Computed values

| Compound | Symmetry | Method | Stiffness matrix element C33 [GPa] | Stiffness matrix element C44 [GPa] | Voigt-Reuss-Hill Poisson ratio ν_VRH | Aggregate compressional wave velocity VP [km s⁻¹] | Polycrystalline transverse sound velocity [km s⁻¹] | ΘD (elastic) [K] |
|---|---|---|---|---|---|---|---|---|
| hexagonal Hf6CoTe2 | No. 189 | DFT-PBEsol | 215.7 | 86.36 | 0.271 | 4.251 | 2.384 | 291.9 |
| TiNbSi2As2 | P4mm | HSEsol | 353.9 | 99.36 | 0.211 | 7.191 | 4.354 | 576.4 |